Relaxed structures from a DFT study of F on O's site in Al2O3 (C2/m)

They can include metastable forms and reference structures, such as a clean host or a free molecule. Learned potentials proposed many of the starting structures, and made any amorphous part.

A periodic cell (76 Al, 1 F and 113 O atoms, charge -1), relaxed in HSE06:
190
Lattice="1.3533 11.64 -5.4554 -10.4556 5.82 -5.4297 3.1978 7.275 10.8979" pbc="T T T"
Al -8.43 14.538 -9.27
Al -8.412 17.439 -9.274
O -8.038 11.638 -7.552
O -8.037 14.545 -7.562
O -8.033 17.464 -7.564
Al -5.241 13.079 -7.071
Al -5.205 16.001 -7.061
O -4.3 11.63 -6.772
O -4.297 14.527 -6.79
Al -2.46 14.521 -6.465
Al -8.353 10.186 -6.412
Al -8.358 13.092 -6.419
Al -8.335 16.01 -6.429
O -6.516 10.178 -5.804
O -0.603 11.611 -5.831
O -6.522 13.082 -5.81
O -6.498 16.012 -5.815
O -6.503 18.924 -5.813
O -8.505 8.728 -5.055
O -2.598 10.168 -5.083
O -8.518 11.628 -5.053
O -2.601 13.047 -5.102
O -8.472 14.575 -5.073
O -2.63 15.929 -5.111
Al -0.755 10.145 -4.451
Al -0.737 12.994 -4.488
Al -6.662 20.383 -4.452
Al -6.652 5.814 -4.45
Al -6.664 8.723 -4.44
Al -6.676 11.631 -4.44
Al -6.653 14.547 -4.45
Al -6.653 17.467 -4.447
O 1.117 13.059 -4.165
O -4.82 8.715 -4.111
O 1.095 10.171 -4.133
O -4.829 11.625 -4.124
O -4.823 14.528 -4.145
O -4.813 17.461 -4.14
Al -3.877 7.268 -3.807
Al -3.89 10.174 -3.831
Al -3.887 13.077 -3.846
Al -3.902 15.991 -3.821
O -0.999 14.358 -3.367
O -6.969 4.364 -3.312
O -6.966 7.265 -3.305
O -1.064 8.714 -3.302
O -6.966 10.172 -3.303
O -1.054 11.583 -3.324
O -6.978 13.091 -3.316
O -6.949 16.007 -3.309
O -6.963 18.925 -3.309
O -6.968 21.829 -3.302
F -1.635 16.504 -2.97
O -3.488 4.351 -2.127
O -3.458 7.261 -2.098
O -3.485 10.18 -2.127
O -3.512 13.09 -2.133
O -3.737 15.977 -2.082
O -3.55 18.917 -2.117
Al -0.66 14.613 -1.657
Al -0.7 5.81 -1.568
Al -6.557 7.268 -1.597
Al -0.67 8.736 -1.584
Al -6.568 10.169 -1.595
Al -0.646 11.664 -1.619
Al -6.603 13.074 -1.605
Al -6.556 16.004 -1.594
Al -6.589 18.932 -1.593
Al -6.574 21.834 -1.595
O 0.269 16.086 -1.374
O 0.263 4.361 -1.303
O -5.619 5.815 -1.312
O 0.254 7.265 -1.316
O -5.618 8.72 -1.308
O 0.278 10.195 -1.32
O -5.648 11.632 -1.316
O 0.272 13.129 -1.318
O -5.691 14.515 -1.272
O -5.68 17.485 -1.27
O -5.651 20.383 -1.298
Al -3.772 5.805 -0.953
Al -3.763 8.726 -0.959
Al -3.802 11.638 -0.999
Al 2.109 13.113 -1.001
Al -3.844 14.536 -0.975
Al -3.825 17.461 -0.973
Al -3.803 20.372 -0.988
O -1.962 2.858 -0.397
O -7.864 10.185 -0.354
O -1.952 11.67 -0.38
O -1.971 14.576 -0.405
O -1.974 17.481 -0.404
O -1.979 5.724 -0.297
O -1.956 8.773 -0.343
O -7.87 13.091 -0.337
O -3.93 7.276 0.415
O -3.95 10.22 0.363
O 1.975 11.657 0.365
O -3.951 13.109 0.369
O 1.961 14.562 0.362
O -3.96 16.009 0.398
O -3.962 18.925 0.381
O -3.947 21.829 0.375
Al -2.107 16.033 0.946
Al -2.139 4.21 0.951
Al -2.086 10.256 0.975
Al -8.019 11.641 1.014
Al -2.103 13.136 0.977
Al -2.112 18.905 0.962
O -0.316 4.363 1.344
Al -2.101 7.347 1.253
O -0.206 7.357 1.294
O -6.172 8.743 1.328
O -0.234 10.232 1.321
O -6.173 11.647 1.337
O -0.26 13.121 1.318
O -0.271 16.012 1.306
O -0.285 18.92 1.35
O -6.176 20.365 1.349
O -6.174 14.556 1.357
O -6.177 17.463 1.365
Al 0.645 2.903 1.614
Al 0.616 5.846 1.619
Al -5.249 7.281 1.627
Al 0.715 8.788 1.624
Al -5.23 10.194 1.62
Al 0.688 11.681 1.619
Al -5.237 13.1 1.623
Al 0.671 14.573 1.609
Al -5.238 16.01 1.642
Al 0.655 17.468 1.59
Al -5.237 18.914 1.638
O -2.407 11.702 2.121
O -2.412 14.575 2.116
O -2.428 17.462 2.12
O -2.439 20.364 2.121
O -2.416 8.93 2.163
O 1.06 2.922 3.315
O 1.086 5.846 3.311
O 1.109 8.763 3.332
O -4.854 10.191 3.331
O 1.084 11.666 3.328
O -4.832 13.098 3.33
O 1.067 14.559 3.322
O -4.84 16.008 3.349
O 1.057 17.452 3.308
O 1.061 20.352 3.307
Al -2.048 5.96 3.615
Al -2.009 11.641 3.828
Al -2.023 14.553 3.826
Al -2.036 17.453 3.828
Al -1.999 8.725 3.853
O -1.065 10.202 4.149
O -6.985 11.644 4.148
O -1.084 13.104 4.133
O -6.981 14.545 4.14
O -1.092 16.006 4.131
O -1.021 7.331 4.262
Al 0.729 4.397 4.443
Al 0.741 18.9 4.442
Al 0.773 7.294 4.467
Al 0.77 10.202 4.468
Al -5.14 11.639 4.465
Al 0.755 13.108 4.468
Al -5.144 14.548 4.474
Al 0.751 16.008 4.457
O -3.32 8.739 5.085
O 2.601 10.203 5.091
O -3.304 11.639 5.082
O 2.584 13.114 5.099
O -3.31 14.55 5.089
O 2.59 16.006 5.087
O 0.621 5.817 5.833
O 0.631 8.757 5.843
O 0.609 11.652 5.827
O -5.284 13.085 5.826
O 0.602 14.552 5.83
Al 2.444 8.739 6.447
Al -3.466 10.176 6.446
Al 2.442 11.644 6.453
Al 2.436 14.537 6.465
O -1.626 10.182 6.778
O -1.618 13.093 6.784
Al -0.689 8.726 7.054
Al -0.688 11.634 7.067
O 2.135 7.278 7.582
O 2.137 10.19 7.583
O 2.123 13.088 7.606
Al 2.539 7.273 9.282
Al 2.542 10.179 9.279

The perfect supercell (76 Al and 114 O atoms), relaxed in HSE06:
190
Lattice="1.3533 11.64 -5.4554 -10.4556 5.82 -5.4297 3.1978 7.275 10.8979" pbc="T T T"
Al -8.436 14.55 -9.273
Al -8.436 17.46 -9.273
O -8.035 11.64 -7.566
O -8.035 14.55 -7.566
O -8.035 17.46 -7.566
Al -5.217 13.095 -7.054
Al -5.217 16.005 -7.054
O -4.282 11.64 -6.766
O -4.282 14.55 -6.766
Al -8.344 10.185 -6.43
Al -8.344 13.095 -6.43
Al -2.439 14.55 -6.442
Al -8.344 16.005 -6.43
O -6.51 10.185 -5.806
O -0.605 11.64 -5.819
O -6.51 13.095 -5.806
O -6.51 16.005 -5.806
O -6.51 18.915 -5.806
O -8.497 8.73 -5.066
O -2.593 10.185 -5.079
O -8.497 11.64 -5.066
O -2.593 13.095 -5.079
O -8.497 14.55 -5.066
O -2.593 16.005 -5.079
Al -0.759 10.185 -4.456
Al -0.759 13.095 -4.456
Al -6.663 5.82 -4.443
Al -6.663 8.73 -4.443
Al -6.663 11.64 -4.443
Al -6.663 14.55 -4.443
Al -6.663 17.46 -4.443
Al -6.663 20.37 -4.443
O -4.82 8.73 -4.119
O 1.084 10.185 -4.132
O -4.82 11.64 -4.119
O 1.084 13.095 -4.132
O -4.82 14.55 -4.119
O -4.82 17.46 -4.119
Al -3.885 7.275 -3.831
Al -3.885 10.185 -3.831
Al -3.885 13.095 -3.831
Al -3.885 16.005 -3.831
O -6.972 4.365 -3.306
O -6.972 7.275 -3.306
O -1.067 8.73 -3.319
O -6.972 10.185 -3.306
O -1.067 11.64 -3.319
O -6.972 13.095 -3.306
O -1.067 14.55 -3.319
O -6.972 16.005 -3.306
O -6.972 18.915 -3.306
O -6.972 21.825 -3.306
O -3.484 4.365 -2.123
O -3.484 7.275 -2.123
O -3.484 10.185 -2.123
O -3.484 13.095 -2.123
O -3.484 16.005 -2.123
O -3.484 18.915 -2.123
Al -0.666 5.82 -1.612
Al -6.571 7.275 -1.599
Al -0.666 8.73 -1.612
Al -6.571 10.185 -1.599
Al -0.666 11.64 -1.612
Al -6.571 13.095 -1.599
Al -0.666 14.55 -1.612
Al -6.571 16.005 -1.599
Al -0.666 17.46 -1.612
Al -6.571 18.915 -1.599
Al -6.571 21.825 -1.599
O 0.269 4.365 -1.323
O -5.635 5.82 -1.31
O 0.269 7.275 -1.323
O -5.635 8.73 -1.31
O 0.269 10.185 -1.323
O -5.635 11.64 -1.31
O 0.269 13.095 -1.323
O -5.635 14.55 -1.31
O 0.269 16.005 -1.323
O -5.635 17.46 -1.31
O -5.635 20.37 -1.31
Al -3.792 5.82 -0.987
Al -3.792 8.73 -0.987
Al -3.792 11.64 -0.987
Al 2.112 13.095 -1
Al -3.792 14.55 -0.987
Al -3.792 17.46 -0.987
Al -3.792 20.37 -0.987
O -1.959 2.91 -0.363
O -1.959 5.82 -0.363
O -1.959 8.73 -0.363
O -7.863 10.185 -0.351
O -1.959 11.64 -0.363
O -7.863 13.095 -0.351
O -1.959 14.55 -0.363
O -1.959 17.46 -0.363
O -3.946 7.275 0.376
O -3.946 10.185 0.376
O 1.959 11.64 0.363
O -3.946 13.095 0.376
O 1.959 14.55 0.363
O -3.946 16.005 0.376
O -3.946 18.915 0.376
O -3.946 21.825 0.376
Al -2.112 4.365 1
Al -2.112 7.275 1
Al -2.112 10.185 1
Al -8.017 11.64 1.013
Al -2.112 13.095 1
Al -2.112 16.005 1
Al -2.112 18.915 1
O -0.269 4.365 1.323
O -0.269 7.275 1.323
O -6.174 8.73 1.336
O -0.269 10.185 1.323
O -6.174 11.64 1.336
O -0.269 13.095 1.323
O -6.174 14.55 1.336
O -0.269 16.005 1.323
O -6.174 17.46 1.336
O -0.269 18.915 1.323
O -6.174 20.37 1.336
Al 0.666 2.91 1.612
Al 0.666 5.82 1.612
Al -5.238 7.275 1.624
Al 0.666 8.73 1.612
Al -5.238 10.185 1.624
Al 0.666 11.64 1.612
Al -5.238 13.095 1.624
Al 0.666 14.55 1.612
Al -5.238 16.005 1.624
Al 0.666 17.46 1.612
Al -5.238 18.915 1.624
O -2.42 5.82 2.136
O -2.42 8.73 2.136
O -2.42 11.64 2.136
O -2.42 14.55 2.136
O -2.42 17.46 2.136
O -2.42 20.37 2.136
O 1.067 2.91 3.319
O 1.067 5.82 3.319
O 1.067 8.73 3.319
O -4.837 10.185 3.332
O 1.067 11.64 3.319
O -4.837 13.095 3.332
O 1.067 14.55 3.319
O -4.837 16.005 3.332
O 1.067 17.46 3.319
O 1.067 20.37 3.319
Al -2.019 8.73 3.844
Al -2.019 11.64 3.844
Al -2.019 14.55 3.844
Al -2.019 17.46 3.844
O -1.084 7.275 4.132
O -1.084 10.185 4.132
O -6.989 11.64 4.145
O -1.084 13.095 4.132
O -6.989 14.55 4.145
O -1.084 16.005 4.132
Al 0.759 4.365 4.456
Al 0.759 7.275 4.456
Al 0.759 10.185 4.456
Al -5.146 11.64 4.468
Al 0.759 13.095 4.456
Al -5.146 14.55 4.468
Al 0.759 16.005 4.456
Al 0.759 18.915 4.456
O -3.312 8.73 5.092
O 2.593 10.185 5.079
O -3.312 11.64 5.092
O 2.593 13.095 5.079
O -3.312 14.55 5.092
O 2.593 16.005 5.079
O 0.605 5.82 5.819
O 0.605 8.73 5.819
O 0.605 11.64 5.819
O -5.299 13.095 5.832
O 0.605 14.55 5.819
Al 2.439 8.73 6.442
Al 2.439 11.64 6.442
Al 2.439 14.55 6.442
Al -3.465 10.185 6.455
O -1.623 10.185 6.779
O -1.623 13.095 6.779
Al -0.687 8.73 7.067
Al -0.687 11.64 7.067
O 2.131 7.275 7.579
O 2.131 10.185 7.579
O 2.131 13.095 7.579
Al 2.532 7.275 9.286
Al 2.532 10.185 9.286

A periodic cell (76 Al, 1 F and 113 O atoms, charge +1), relaxed in HSE06:
190
Lattice="1.3533 11.64 -5.4554 -10.4556 5.82 -5.4297 3.1978 7.275 10.8979" pbc="T T T"
Al -8.435 14.549 -9.277
Al -8.434 17.459 -9.276
O -8.047 11.639 -7.562
O -8.045 14.548 -7.566
O -8.034 17.463 -7.568
Al -5.224 16.007 -7.052
Al -5.218 13.097 -7.048
O -4.281 11.643 -6.765
O -4.281 14.555 -6.759
Al -2.45 14.527 -6.467
Al -8.342 10.182 -6.427
Al -8.343 13.095 -6.429
Al -8.342 16.008 -6.432
O -6.512 10.187 -5.8
O -0.603 11.637 -5.821
O -6.513 13.095 -5.804
O -6.515 16.002 -5.805
O -6.512 18.918 -5.804
O -8.504 8.737 -5.062
O -2.59 10.185 -5.083
O -8.503 11.64 -5.064
O -2.586 13.1 -5.085
O -8.506 14.542 -5.064
O -2.561 16.025 -5.043
Al -0.755 10.176 -4.465
Al -0.757 13.058 -4.458
Al -6.662 5.822 -4.438
Al -6.663 8.73 -4.437
Al -6.661 11.64 -4.44
Al -6.668 14.549 -4.442
Al -6.669 17.46 -4.443
Al -6.664 20.368 -4.441
O -4.817 8.728 -4.109
O 1.085 10.185 -4.134
O -4.818 11.643 -4.122
O 1.081 13.095 -4.137
O -4.819 14.55 -4.122
O -4.82 17.461 -4.12
Al -3.879 7.274 -3.822
Al -3.884 10.187 -3.838
Al -3.882 13.096 -3.834
Al -3.895 16.003 -3.825
O -6.972 4.367 -3.302
O -6.973 7.276 -3.302
O -1.069 8.727 -3.33
O -6.97 10.187 -3.302
O -1.071 11.63 -3.319
O -6.972 13.095 -3.305
O -1.055 14.554 -3.342
O -6.973 16.005 -3.309
O -6.973 18.915 -3.307
O -6.972 21.824 -3.31
O -3.48 4.369 -2.105
O -3.478 7.271 -2.103
O -3.482 10.195 -2.13
O -3.471 13.105 -2.129
O -3.458 16.019 -2.126
O -3.458 18.904 -2.124
Al -0.665 5.817 -1.608
Al -6.576 7.276 -1.596
Al -0.645 8.738 -1.639
Al -6.564 10.189 -1.597
Al -0.666 11.639 -1.612
Al -6.561 13.099 -1.6
Al -0.676 14.541 -1.623
Al -6.574 16.005 -1.602
Al -6.575 18.914 -1.599
Al -6.567 21.819 -1.602
Al -0.627 17.462 -1.454
O 0.258 4.36 -1.308
O -5.637 5.821 -1.296
O 0.258 7.274 -1.308
O -5.632 8.728 -1.304
O 0.273 10.19 -1.326
O -5.627 11.644 -1.311
O 0.266 13.097 -1.333
O -5.626 14.557 -1.317
O 0.269 15.997 -1.342
O -5.635 17.46 -1.315
O -5.628 20.364 -1.316
Al -3.809 5.82 -0.972
Al -3.802 8.753 -1.009
Al -3.789 11.652 -0.993
Al 2.11 13.094 -1.001
Al -3.787 14.556 -0.986
Al -3.805 17.462 -0.977
Al -3.788 20.37 -0.984
O -1.951 2.892 -0.398
O -1.951 8.746 -0.396
O -7.859 10.187 -0.352
O -1.958 11.643 -0.362
O -7.858 13.094 -0.355
O -1.956 14.558 -0.364
O -1.943 5.819 -0.295
O -1.969 17.461 -0.335
O -3.914 7.255 0.413
O -3.939 10.18 0.373
O 1.955 11.641 0.361
O -3.941 13.099 0.373
O 1.956 14.555 0.359
O -3.947 16.008 0.377
O -3.948 18.915 0.379
O -3.942 21.822 0.375
Al -2.076 4.25 0.881
Al -2.076 7.389 0.883
Al -2.113 10.222 1.001
Al -8.01 11.638 1.012
Al -2.111 13.105 1.002
Al -2.122 16.004 1.024
Al -2.123 18.924 1.023
O -0.298 4.376 1.342
O -0.299 7.264 1.342
O -6.171 8.731 1.334
O -0.274 10.186 1.319
O -6.168 11.639 1.334
O -0.271 13.097 1.32
O -6.173 14.547 1.333
O -0.27 16.012 1.314
O -6.179 17.459 1.337
O -0.27 18.906 1.312
O -6.177 20.369 1.337
Al 0.662 2.909 1.614
Al 0.674 5.82 1.612
Al -5.248 7.278 1.632
Al 0.661 8.731 1.612
Al -5.234 10.186 1.624
Al 0.665 11.642 1.611
Al -5.234 13.095 1.625
Al 0.665 14.552 1.61
Al -5.242 16.004 1.625
Al 0.676 17.459 1.623
Al -5.244 18.914 1.627
O -2.409 8.726 2.115
O -2.423 11.65 2.14
O -2.421 14.553 2.143
O -2.428 17.463 2.149
O -2.42 20.377 2.143
F -2.432 5.821 2.25
O 1.065 2.913 3.317
O 1.061 5.82 3.318
O 1.064 8.728 3.314
O -4.824 10.179 3.33
O 1.064 11.64 3.318
O -4.829 13.092 3.331
O 1.065 14.55 3.318
O -4.846 16.004 3.334
O 1.073 17.457 3.323
O 1.064 20.36 3.308
Al -2.03 8.743 3.833
Al -2.02 11.647 3.85
Al -2.019 14.553 3.853
Al -2.02 17.462 3.854
O -1.084 7.286 4.112
O -1.088 10.187 4.126
O -6.983 11.633 4.141
O -1.085 13.099 4.138
O -6.983 14.537 4.141
O -1.083 16.008 4.136
Al 0.775 4.36 4.458
Al 0.776 7.281 4.455
Al 0.757 10.187 4.453
Al -5.141 11.638 4.467
Al 0.755 13.095 4.455
Al -5.142 14.544 4.469
Al 0.76 16 4.457
Al 0.758 18.906 4.452
O -3.308 8.726 5.094
O 2.59 10.182 5.074
O -3.31 11.641 5.098
O 2.591 13.093 5.082
O -3.313 14.555 5.098
O 2.595 16.001 5.075
O 0.599 5.82 5.81
O 0.604 8.724 5.809
O 0.604 11.638 5.821
O -5.297 13.096 5.831
O 0.606 14.548 5.822
Al 2.442 8.726 6.434
Al 2.436 11.639 6.437
Al 2.439 14.544 6.437
Al -3.463 10.191 6.458
O -1.619 10.187 6.785
O -1.62 13.096 6.793
Al -0.689 8.725 7.055
Al -0.682 11.641 7.075
O 2.129 7.271 7.574
O 2.129 10.18 7.567
O 2.124 13.092 7.587
Al 2.535 7.264 9.28
Al 2.555 10.169 9.258

A periodic cell (76 Al, 1 F and 113 O atoms, charge +1), relaxed in HSE06:
190
Lattice="1.3533 11.64 -5.4554 -10.4556 5.82 -5.4297 3.1978 7.275 10.8979" pbc="T T T"
Al -8.415 14.549 -9.269
Al -8.425 17.463 -9.268
O -8.005 11.625 -7.56
O -8.021 14.547 -7.562
O -8.024 17.462 -7.563
Al -5.218 13.118 -7.053
Al -5.218 16.013 -7.048
O -4.309 11.63 -6.769
O -4.278 14.559 -6.764
Al -8.371 10.183 -6.415
Al -8.338 13.095 -6.426
Al -2.439 14.551 -6.444
Al -8.337 16.005 -6.428
O -6.527 10.174 -5.795
O -0.611 11.619 -5.824
O -6.507 13.09 -5.802
O -6.508 16.008 -5.801
O -6.509 18.921 -5.799
O -8.508 8.73 -5.059
O -2.592 10.145 -5.102
O -8.499 11.636 -5.063
O -2.599 13.077 -5.083
O -8.494 14.548 -5.067
O -2.593 16.002 -5.082
Al -0.762 13.095 -4.457
Al -6.661 5.816 -4.425
Al -6.678 8.732 -4.423
Al -0.727 10.195 -4.437
Al -6.669 11.65 -4.425
Al -6.664 14.557 -4.437
Al -6.664 17.465 -4.437
Al -6.661 20.372 -4.44
O -4.813 8.731 -4.186
O 1.103 10.185 -4.128
O -4.819 11.635 -4.128
O 1.081 13.088 -4.134
O -4.822 14.551 -4.12
O -4.821 17.465 -4.118
Al -3.881 7.281 -3.837
Al -3.884 10.182 -3.837
Al -3.891 13.095 -3.831
Al -3.887 16.007 -3.835
O -6.967 4.364 -3.302
O -6.963 7.278 -3.301
O -1.049 8.728 -3.328
O -6.966 10.186 -3.301
O -1.07 11.635 -3.322
O -6.972 13.098 -3.301
O -1.07 14.546 -3.325
O -6.975 16.011 -3.303
O -6.979 18.924 -3.299
O -6.967 21.828 -3.293
O -3.48 4.365 -2.125
O -3.482 7.281 -2.134
O -3.484 10.18 -2.134
O -3.486 13.092 -2.127
O -3.486 16.003 -2.127
O -3.47 18.914 -2.128
Al -0.672 5.821 -1.613
Al -6.57 7.279 -1.589
Al -0.657 8.727 -1.613
Al -6.571 10.187 -1.59
Al -0.661 11.638 -1.613
Al -6.573 13.096 -1.593
Al -0.664 14.547 -1.62
Al -6.57 16.007 -1.598
Al -0.662 17.456 -1.621
Al -6.562 18.917 -1.597
Al -6.493 21.83 -1.609
O 0.261 4.364 -1.328
O -5.632 5.825 -1.311
O 0.278 7.268 -1.332
O -5.631 8.733 -1.317
O 0.276 10.184 -1.329
O -5.636 11.641 -1.309
O 0.271 13.093 -1.325
O -5.639 14.551 -1.307
O 0.269 16.001 -1.32
O -5.634 17.462 -1.308
O -5.607 20.36 -1.308
Al -3.792 5.823 -0.99
Al -3.788 8.73 -0.989
Al -3.795 11.637 -0.994
Al 2.114 13.094 -0.996
Al -3.799 14.548 -0.996
Al -3.793 17.46 -0.998
Al -3.772 20.367 -0.992
O -1.965 2.9 -0.366
O -1.961 5.821 -0.368
O -1.953 8.73 -0.37
O -1.956 11.639 -0.369
O -1.959 14.548 -0.373
O -1.955 17.456 -0.372
O -7.863 10.186 -0.343
O -7.865 13.094 -0.344
O -3.944 7.277 0.369
O -3.941 10.186 0.369
O 1.96 11.644 0.364
O -3.944 13.094 0.372
O 1.956 14.556 0.371
O -3.95 16.004 0.37
O -3.934 18.913 0.373
O -3.931 21.827 0.374
Al -2.118 4.366 0.998
Al -2.111 7.275 0.995
Al -2.108 10.181 0.994
Al -8.015 11.641 1.015
Al -2.11 13.083 0.973
Al -2.118 16.003 0.955
Al -2.105 18.923 0.976
O -0.275 4.365 1.321
O -0.269 7.276 1.32
O -6.17 8.734 1.338
O -0.267 10.186 1.321
O -6.17 11.643 1.345
O -0.274 13.098 1.324
O -6.177 14.549 1.344
O -0.291 16.005 1.335
O -6.173 17.463 1.34
O -0.271 18.912 1.326
O -6.152 20.364 1.345
Al 0.651 2.909 1.619
Al 0.66 5.82 1.615
Al -5.233 7.277 1.621
Al 0.669 8.73 1.61
Al -5.229 10.187 1.62
Al 0.666 11.641 1.607
Al -5.232 13.097 1.625
Al 0.656 14.554 1.603
Al -5.241 16.004 1.624
Al 0.658 17.454 1.603
Al -5.219 18.908 1.627
O -2.421 5.82 2.131
O -2.419 8.73 2.132
O -2.416 11.642 2.134
O -2.431 14.557 2.109
O -2.431 17.451 2.111
O -2.415 20.365 2.136
O 1.067 2.909 3.322
O 1.069 5.818 3.321
O 1.073 8.731 3.318
O -4.828 10.19 3.33
O 1.054 11.655 3.319
O -4.801 13.114 3.333
O 1.007 14.588 3.331
O -4.829 16.007 3.337
O 1.006 17.423 3.332
O 1.053 20.356 3.32
Al -2.011 8.721 3.836
Al -2.012 11.616 3.839
Al -2.156 14.447 3.801
Al -2.158 17.562 3.804
O -1.08 7.268 4.132
O -1.075 10.175 4.132
O -6.957 11.662 4.144
O -1.108 13.106 4.127
O -6.994 14.554 4.143
F -1.251 16.005 4.078
Al 0.759 4.364 4.458
Al 0.761 7.275 4.454
Al 0.765 10.184 4.451
Al -5.122 11.647 4.469
Al 0.75 13.098 4.458
Al -5.169 14.556 4.48
Al 0.947 16.005 4.491
Al 0.746 18.912 4.459
O -3.3 8.729 5.089
O 2.591 10.194 5.079
O -3.3 11.645 5.093
O 2.591 13.116 5.074
O -3.325 14.563 5.102
O 2.672 16.007 5.08
O 0.603 5.815 5.825
O 0.606 8.731 5.817
O 0.602 11.658 5.813
O -5.29 13.102 5.834
O 0.608 14.59 5.795
Al 2.436 8.727 6.445
Al 2.439 11.638 6.44
Al -3.458 10.185 6.458
Al 2.473 14.537 6.46
O -1.619 10.186 6.778
O -1.616 13.101 6.77
Al -0.686 8.729 7.063
Al -0.686 11.642 7.068
O 2.118 7.271 7.585
O 2.122 10.186 7.575
O 2.126 13.097 7.575
Al 2.532 7.276 9.287
Al 2.52 10.186 9.282

A periodic cell (76 Al, 1 F and 113 O atoms, net moment 1 μB), relaxed in HSE06:
190
Lattice="1.3533 11.64 -5.4554 -10.4556 5.82 -5.4297 3.1978 7.275 10.8979" pbc="T T T"
Al -8.434 14.549 -9.277
Al -8.432 17.459 -9.276
O -8.046 11.64 -7.562
O -8.043 14.549 -7.567
O -8.034 17.463 -7.568
Al -5.224 16.007 -7.054
Al -5.221 13.096 -7.049
O -4.282 11.641 -6.765
O -4.283 14.553 -6.763
Al -2.451 14.53 -6.466
Al -8.343 10.184 -6.427
Al -8.344 13.096 -6.429
Al -8.343 16.008 -6.433
O -6.513 10.185 -5.799
O -0.603 11.636 -5.822
O -6.514 13.095 -5.805
O -6.515 16.003 -5.807
O -6.513 18.918 -5.805
O -8.502 8.734 -5.064
O -2.591 10.184 -5.084
O -8.501 11.639 -5.067
O -2.587 13.095 -5.088
O -8.504 14.545 -5.068
O -2.565 16.017 -5.056
Al -0.755 10.175 -4.466
Al -0.757 13.058 -4.459
Al -6.662 5.821 -4.44
Al -6.664 8.73 -4.438
Al -6.662 11.641 -4.441
Al -6.666 14.55 -4.443
Al -6.667 17.461 -4.444
Al -6.663 20.368 -4.442
O -4.818 8.729 -4.114
O 1.086 10.184 -4.136
O -4.818 11.644 -4.124
O 1.084 13.094 -4.139
O -4.819 14.551 -4.124
O -4.821 17.461 -4.123
Al -3.88 7.275 -3.825
Al -3.884 10.188 -3.838
Al -3.881 13.097 -3.834
Al -3.889 16.005 -3.825
O -6.972 4.367 -3.306
O -6.972 7.275 -3.305
O -1.067 8.726 -3.333
O -6.97 10.186 -3.305
O -1.069 11.627 -3.322
O -6.971 13.095 -3.308
O -1.054 14.546 -3.346
O -6.973 16.006 -3.311
O -6.973 18.915 -3.308
O -6.971 21.824 -3.309
O -3.481 4.368 -2.111
O -3.481 7.273 -2.11
O -3.485 10.195 -2.13
O -3.476 13.103 -2.126
O -3.47 16.016 -2.12
O -3.471 18.909 -2.118
Al -0.668 5.819 -1.613
Al -6.577 7.276 -1.598
Al -0.647 8.738 -1.64
Al -6.569 10.189 -1.599
Al -0.668 11.643 -1.614
Al -6.566 13.098 -1.602
Al -0.683 14.548 -1.625
Al -6.576 16.005 -1.603
Al -6.575 18.916 -1.601
Al -6.568 21.821 -1.602
Al -0.642 17.461 -1.462
O 0.26 4.362 -1.312
O -5.638 5.821 -1.302
O 0.26 7.275 -1.313
O -5.636 8.729 -1.308
O 0.273 10.192 -1.328
O -5.632 11.643 -1.312
O 0.264 13.101 -1.332
O -5.632 14.555 -1.314
O 0.272 16 -1.336
O -5.639 17.461 -1.311
O -5.632 20.367 -1.313
Al -3.806 5.82 -0.978
Al -3.804 8.751 -1.009
Al -3.792 11.651 -0.992
Al 2.109 13.096 -1.001
Al -3.791 14.555 -0.984
Al -3.807 17.462 -0.976
Al -3.791 20.372 -0.983
O -1.952 2.89 -0.399
O -1.952 8.749 -0.397
O -1.958 11.644 -0.363
O -7.859 13.095 -0.352
O -1.959 14.556 -0.359
O -1.946 5.819 -0.308
O -7.859 10.187 -0.35
O -1.975 17.463 -0.321
O -3.918 7.262 0.401
O -3.941 10.185 0.37
O 1.957 11.643 0.359
O -3.944 13.099 0.374
O 1.958 14.554 0.36
O -3.95 16.006 0.38
O -3.951 18.917 0.381
O -3.944 21.825 0.374
Al -2.077 4.254 0.883
Al -2.077 7.387 0.885
Al -2.112 10.223 0.999
Al -8.011 11.638 1.013
Al -2.111 13.107 1.001
Al -2.124 16.005 1.026
Al -2.125 18.922 1.025
O -0.293 4.374 1.338
O -0.293 7.267 1.338
O -6.17 8.73 1.334
O -0.271 10.188 1.317
O -6.17 11.639 1.336
O -0.27 13.098 1.321
O -6.175 14.547 1.335
O -0.271 16.012 1.32
O -6.179 17.459 1.337
O -0.272 18.907 1.317
O -6.177 20.37 1.336
Al 0.665 2.91 1.614
Al 0.676 5.821 1.613
Al -5.242 7.276 1.632
Al 0.665 8.732 1.612
Al -5.233 10.185 1.624
Al 0.669 11.643 1.611
Al -5.235 13.095 1.625
Al 0.666 14.553 1.609
Al -5.243 16.004 1.626
Al 0.675 17.46 1.622
Al -5.245 18.914 1.628
O -2.409 8.734 2.111
O -2.423 11.653 2.138
O -2.424 14.552 2.145
O -2.422 20.377 2.142
F -2.426 5.821 2.225
O -2.433 17.463 2.154
O 1.067 2.912 3.318
O 1.067 5.82 3.32
O 1.066 8.73 3.317
O -4.829 10.183 3.332
O 1.063 11.641 3.319
O -4.833 13.094 3.332
O 1.064 14.55 3.318
O -4.848 16.005 3.335
O 1.071 17.457 3.324
O 1.063 20.36 3.309
Al -2.036 8.735 3.831
Al -2.022 11.643 3.847
Al -2.02 14.551 3.852
Al -2.021 17.46 3.856
O -1.082 7.282 4.118
O -1.09 10.183 4.126
O -6.985 11.635 4.142
O -1.086 13.096 4.138
O -6.984 14.54 4.141
O -1.083 16.006 4.137
Al 0.774 4.361 4.458
Al 0.774 7.279 4.455
Al 0.755 10.186 4.452
Al -5.143 11.64 4.467
Al 0.755 13.095 4.454
Al -5.143 14.546 4.47
Al 0.759 16.001 4.456
Al 0.757 18.908 4.452
O -3.312 8.73 5.097
O 2.59 10.184 5.075
O -3.311 11.642 5.097
O 2.591 13.095 5.079
O -3.313 14.554 5.097
O 2.594 16.002 5.074
O 0.602 5.82 5.814
O 0.605 8.726 5.811
O 0.604 11.639 5.817
O -5.297 13.095 5.83
O 0.606 14.549 5.819
Al 2.441 8.726 6.434
Al 2.437 11.638 6.434
Al 2.439 14.545 6.435
Al -3.464 10.189 6.456
O -1.62 10.187 6.783
O -1.621 13.096 6.787
Al -0.689 8.726 7.056
Al -0.682 11.641 7.072
O 2.13 7.272 7.574
O 2.13 10.181 7.565
O 2.128 13.092 7.58
Al 2.534 7.267 9.28
Al 2.552 10.173 9.258
